{"compound": "VFeRhIr", "space_group": "I-4m2", "system": "193Ir Mössbauer spectrum", "method": "r2SCAN meta-GGA", "Ir isomer shift relative to Ir metal [mm/s]": 1.18}
{"compound": "Y₃AgSn₃", "space_group": "C2/m", "method": "r2SCAN meta-GGA", "remark": "metallic, and in good metals electrons carry most of the heat", "K/μ": 1.88, "speed of longitudinal sound waves [km s⁻¹]": 4.30, "transverse acoustic velocity [km s⁻¹]": 2.40, "Debye sound velocity vD [km s⁻¹]": 2.67, "Debye temperature (ΘD) [K]": 269, "lower limit of lattice thermal conductivity [W m-1 K-1]": 0.58}
{"compound": "C₂₃H₁₉N₃S₂", "space_group": "C2", "method": "r²SCAN+rVV10", "hole effective mass along the c axis [mₑ]": 10, "hole effective mass perpendicular to the bc plane [mₑ]": 21}
{"compound": "Sn8Sb3", "space_group": "R-3m", "method": "r²SCAN+rVV10", "formation energy from the elements [eV/atom]": 0.04}